DFT results

Ir4Ru in I4/m by GGA-PBEsol -> volume 14 Å³/atom
Ta5Co in #65 by r2SCAN+rVV10 -> volume 17 Å³/atom
CoNiSnSb in Pmma by GGA-PBEsol -> volume 17 Å³/atom
Sn3GeTe4 in P4/mmm by GGA-PBEsol -> volume 30 Å³/atom
Rb2Te5 in #12 by MACE-MPA-0 (machine-learned potential) -> volume 41 Å³/atom
Mg4La2PtPd in #38 by SevenNet-0 (machine-learned potential) -> volume 24 Å³/atom
Ba5Au2O8 in #139 by GGA-PBEsol -> volume 17 Å³/atom
Ru2Rh3Pt4 in C2/m by GGA-PBEsol -> volume 14 Å³/atom